DFT results

K2Si2O5 (I41/a), +1% biaxial strain in the (110) plane | PBE+D3 (remark: doubtful) | hole effective mass (harmonic mean over directions): 5.284 m0
ordered Cd0.75Zn0.25Se (P3m1) | PBE+D3(BJ) | hole effective mass (harmonic mean over directions): 0.202 m0
PbMgS2 (P3m1) | mBJ | hole effective mass (harmonic mean over directions): 0.783 m0
SnSiO4 (P21/c) | TPSS | hole effective mass (harmonic mean over directions): 1.426 m0
GaAl3B2N6 (P3m1) | DFT-PBEsol | hole effective mass (harmonic mean over directions): 0.691 m0
Li2CuClBr2 (P3m1) | r2SCAN+D3(BJ) (remark: doubtful) | hole effective mass (harmonic mean over directions): 2.422 m0
YAlN2 (R-3m) | DFT (LDA) (remark: doubtful: the gap is so narrow that the bands may be inverted) | hole effective mass (harmonic mean over directions): 0.392 m0
KBaF3 (Pm-3m) | DFT-PBEsol (remark: doubtful) | hole effective mass (harmonic mean over directions): 1.698 m0
PbO (lead monoxide), two-dimensional crystal, both in-plane lattice constants changed by +1.5% | DFT-PBEsol | hole effective mass (harmonic mean over directions): 1.509 m0 | elastic strain energy: 1.830 meV/atom | mean in-plane 2D stress (positive = tensile): 0.763 N/m
ordered In0.5Ga0.5AlO3 (Cm), -2% uniaxial strain parallel to [100] | DFT-PBE (remark: doubtful) | hole effective mass (harmonic mean over directions): 0.901 m0
ordered AlTe0.25Se0.5S0.25 (P3m1) | DFT-r2SCAN | hole effective mass (harmonic mean over directions): 0.319 m0
Cs2O (R-3m) | DFT-PBE (remark: doubtful) | hole effective mass (harmonic mean over directions): 3.855 m0
ZrSi4C5 (I-4) | GLLB-SC (remark: doubtful) | hole effective mass (harmonic mean over directions): 1.267 m0
spinel cadmium aluminate, -1.6% uniaxial strain parallel to [001] | GLLB-SC (remark: doubtful) | hole effective mass (harmonic mean over directions): 0.892 m0
BiAlO3 (R3m), biaxially strained by -1.5% in the (0001) plane | PBE+D3(BJ) | hole effective mass (harmonic mean over directions): 1.414 m0 | elastic strain energy: 6.504 meV/atom | avg. in-plane stress (+ = tension): -5.944 GPa
InBiF4 (Cmmm) | DFT-PBEsol (remark: doubtful) | hole effective mass (harmonic mean over directions): 0.861 m0
Sb2Te3 (antimony tritelluride), two-dimensional crystal | DFT-PBE | hole effective mass (harmonic mean over directions): 0.739 m0
ilmenite magnesium metastannate | DFT (LDA) | hole effective mass (harmonic mean over directions): 1.803 m0
ordered CsPbCl1.5Br1.5 (P-4m2) | DFT-PBEsol | hole effective mass (harmonic mean over directions): 0.153 m0
PbGeSiN4 (Pm), cell parameters taken from SnGeSiN4 | DFT-PBEsol (remark: doubtful) | hole effective mass (harmonic mean over directions): 1.438 m0
ordered Rb0.5Na0.5LiO (Pmn21), +2.4% uniaxial strain parallel to [001] | DFT-r2SCAN | hole effective mass (harmonic mean over directions): 2.206 m0
MgGeO3 (magnesium metagermanate) (C2/m), +2% (001) biaxial strain, out-of-plane dimension fixed | DFT-PBEsol | hole effective mass (harmonic mean over directions): 2.977 m0 | avg. in-plane stress (+ = tension): 5.585 GPa
ScInAlN3 (P3m1), +1.5% uniaxial strain parallel to [11-20] | DFT-r2SCAN | hole effective mass (harmonic mean over directions): 0.809 m0 | elastic strain energy: 2.416 meV/atom | stress along the uniaxial loading direction (positive for tension): 4.727 GPa
Pb3HfTi2O9 (Pmm2) | DFT-PBE (remark: doubtful) | hole effective mass (harmonic mean over directions): 0.555 m0
ordered Hf0.5Zr0.5Si0.5Ge0.5O4 (I-4m2), biaxially strained by +1.2% in the (001) plane | DFT-PBE (remark: doubtful) | hole effective mass (harmonic mean over directions): 2.565 m0
HfGeSi4N8 (Pm), biaxially strained by -1.2% in the (001) plane | DFT-PBEsol (remark: doubtful) | hole effective mass (harmonic mean over directions): 1.331 m0
BaPbN2C2S2Cl2 (Pm), ε = -2.4% along [010], all other strain components zero | DFT-PBEsol (remark: doubtful) | hole effective mass (harmonic mean over directions): 0.893 m0
ottemannite Sn2S3 (Pnma), +2% biaxial strain in the (010) plane | rVV10 | hole effective mass (harmonic mean over directions): 0.767 m0 | elastic strain energy: 2.879 meV/atom | avg. in-plane stress (+ = tension): 0.891 GPa
Ba2TiPbO6 (Amm2) | DFT-r2SCAN (remark: doubtful) | hole effective mass (harmonic mean over directions): 0.819 m0
Ge2SbBiTe5 (P3m1) | rev-vdW-DF2 | hole effective mass (harmonic mean over directions): 0.064 m0
Sn2NBr, two-dimensional crystal, uniaxially strained in-plane by +1.6%, normal to a shortest lattice vector | DFT-r2SCAN (remark: doubtful) | hole effective mass (harmonic mean over directions): 0.788 m0
ordered Na0.25Li0.75H (Pmmm), biaxially strained by +1.5% in the (100) plane | mBJ (remark: doubtful) | hole effective mass (harmonic mean over directions): 1.633 m0